{"compound": "a-InGaZnO4 at a low density of 4.75 g/cm³", "system": "O atom (bonded to 1 In and 2 Ga; 2.65 Å from the defect) at an O vacancy holding one H (charge +1; as H on metal; the missing O was bonded to 2 In, 1 Ga and 1 Zn; nearest metals Ga at 2.0 Å, In at 2.0 Å, In at 2.5 Å, Zn at 2.8 Å and Zn at 3.5 Å)", "method": "r²SCAN", "remark": "not checked against measurements; a learned potential made the glass; without the cell's charged background, about 0.2 eV higher per unit of positive charge; with the core hole its sign may differ", "initial-state chemical shift of the O 1s binding energy from its mean in the defect-free film [eV]": 0.14, "defect-induced initial-state shift in the O 1s binding energy of the same atom [eV]": 0.02}